Computed values

compound	symmetry	case	functional	remark	result
Cs₂MnSnTe₄	Fddd	(001) surface, 6.3 Å thick	HISS	-	E_vac − E_CBM 2.9 eV
Mg₂La₃Ga₉	C2/m	neutral Mg-on-Ga antisite defect (Mg_Ga) (3-fold site), 28-site supercell	HISS	-	density of electronic states g(E) within roughly 0.4 eV on either side of the Fermi level 0.300 states/eV per atom
Zn5S2SeTe2	R3m	(11-20) surface, 4.0 Å film	PET-OMAD-S+D3(BJ) (machine-learned potential)	-	surface energy per unit area 0.5 J/m²
Pd₂AuAg₂In₂	C2/m	(100) surface, 9.1 Å thick	r2SCAN meta-GGA	doubtful: the cells may differ in a second way, such as a distortion that only some of them made, so their differences needn't come from the stated change	work function φ 4.2 eV
CoNi₃	P4/mmm	(110) surface, 3.5 Å thick	r2SCAN meta-GGA	-	work function φ 4.9 eV
Ti₂NbAl₉	C2/m	Ge incorporated on the Al sublattice (Ge_Al) (site 2 of 5), 1 of 27 replaced	SCAN	-	density of electronic states g(E) within roughly 0.4 eV on either side of the Fermi level 0.320 states/eV per atom
Ba₂Zn₃In₄Sn	P4̄m2	neutral Zn-on-In antisite defect (Zn_In) (site 2 of 3), 30-site supercell	r2SCAN+SOC	-	density of electronic states g(E) within roughly 0.4 eV on either side of the Fermi level 0.364 states/eV per atom
Cr₆AlP	Pm3̄	neutral P vacancy (V_P), 32-atom supercell, referenced to the pure elements	LAK	doubtful: it includes the strain energy of another functional's geometry	formation energy 4.4 eV
SrMg₂In₆	Immm	(100) surface, 8.9 Å thick	TM	-	density of electronic states g(E) within roughly 0.2 eV on either side of the Fermi level 0.460 states/eV per atom
La₂AgGa₂	C2/m	neutral La vacancy (V_La) (11-fold site), 30-atom supercell, referenced to the pure elements	SevenNet-0 (machine-learned potential)	-	formation energy 2.2 eV
ZrPdSb	Pnma	-	HSE06 hybrid DFT	-	density of electronic states g(E) within roughly 0.4 eV on either side of the Fermi level 0.371 states/eV per atom
Zr₂CoSi₂	C2/m	(010) surface, 7.7 Å thick	WC	doubtful: it includes the strain energy of another functional's geometry	surface energy per unit area 2.7 J/m²
Yb₂O₂S	P3̄m1	-	HSE06 hybrid DFT	-	density of electronic states g(E) within roughly 0.4 eV on either side of the Fermi level 0.959 states/eV per atom
WSi₂C₃	Imm2	(010) surface, 9.6 Å thick	HSE06 hybrid DFT	doubtful: it includes the strain energy of another functional's geometry	surface energy per unit area 1.3 J/m²
SrCu7O12	Im-3	neutral Cu vacancy (4-fold site), 40-atom cell	DFT (PBEsol)	-	density of electronic states g(E) within roughly 0.4 eV on either side of the Fermi level 0.715 states/eV per atom
RhNi₂Zn₃	P4/mmm	(101) surface, 11.0 Å thick	vdW-DF3-opt2	doubtful: it includes the strain energy of another functional's geometry	surface energy per unit area 2.2 J/m²
Zr₅Pt₃	P4̄m2	-	r2SCAN meta-GGA	-	density of electronic states g(E) within roughly 0.4 eV on either side of the Fermi level 0.701 states/eV per atom
In₂AlAs₃	C222₁	(110) surface, 5.6 Å thick	DFT (PBEsol)	-	surface energy per unit area 0.7 J/m²
NbSe2	P63/mmc	Ti substituting for Nb (site 2 of 2), 8.33% Ti	r2SCAN+rVV10	-	density of electronic states g(E) within roughly 0.4 eV on either side of the Fermi level 0.456 states/eV per atom; spin polarisation of the electronic states near the Fermi level -3.13 %; net spin magnetisation per cell 4.667 μB; largest local magnetic moment (spin contribution) 0.590 μB
Ti₅Ru₆As	-	(001)-oriented film, approximately 13 Å thick, indexed in the ordered unit cell, with V on the outermost Ti sites	DFT (PBEsol)	-	nearest-neighbor distance averaged over all atoms 2.551 angstrom; thickness d from the bottommost to the topmost atom 10.68 angstrom; minimum distance d_min from a substitution site to any atom in the rest of the slab 2.574 angstrom
MgCdZnO₃	C2/m	-	DFT (PBEsol)	-	compression modulus 157 GPa
Ba₂PdAu₆Si	R3̄m	neutral Pd-on-Au antisite defect (Pd_Au), 30-atom supercell, referenced to the pure elements	HSE06 hybrid DFT	doubtful: it includes the strain energy of another functional's geometry	formation energy -0.5 eV
PdSeO₃	C2/m	two-dimensional structure, 2L	HISS	-	calculated direct band gap 3.242 eV; hole effective mass m_h* harmonically averaged over directions 1.913 mₑ
Y₆Al₂C	Fm3̄m	(111) surface, 5.5 Å thick	HSE06 hybrid DFT	-	density of electronic states g(E) within roughly 0.2 eV on either side of the Fermi level 1.057 states/eV per atom
PtCoMn₄	P2₁/m	-	DFT (PBEsol)	doubtful	total magnetic moment per atom 0.1 Bohr magnetons per atom
LaAu3Ge	Cm	(010) surface, 13.0 Å film	DFT (PBEsol)	-	surface energy per unit area 1.1 J/m²
Rb₂CdFCl₃	Immm	(100) surface, 11.1 Å thick	HSE12s	doubtful: it includes the strain energy of another functional's geometry	surface energy per unit area 0.3 J/m²
Sc₄BiTe₂Se	P2/m	Cl incorporated on the Se sublattice (Cl_Se), 1 of 4 replaced	DFT (PBEsol)	-	a 7.057 angstrom; lattice constant b 4.047 angstrom; c-axis length 7.070 angstrom; average bond length at the dopant site (6 nearest neighbors) 2.921 angstrom; per-atom volume change ΔV/V_0 0.332 %
Zr3VTe8	R-3m	sheet, 1 layer	HISS	-	total magnetic moment per atom 0.1 Bohr magnetons per atom
VW2GeSi5	I4mm	-	rMS-RPBEl	-	density of electronic states g(E) within roughly 0.2 eV on either side of the Fermi level 0.261 states/eV per atom
Hf2ScPt2Ag3	Amm2	-	DFT (PBEsol)	-	density of electronic states g(E) within roughly 0.4 eV on either side of the Fermi level 0.537 states/eV per atom; G_Hill 55.32 GPa; VRH-averaged elastic modulus E 145.7 GPa; highest Gamma-point phonon wavenumber of the calculated cell 235.7 cm-1; mixing enthalpy with respect to P6̄2m Sc₃Pt₂Ag₃ and P6̄2m Hf₃Pt₂Ag₃ -3.726 meV/atom; ν (Hill average) 0.317
Fe₃Ni₃Pd₂	Cmmm	-	RPA@PBEsol	doubtful: it includes the strain energy of another functional's geometry	mixing enthalpy with respect to Cmmm Fe₃Pd₅ and Cmmm Fe₃Ni₅ 25.93 meV/atom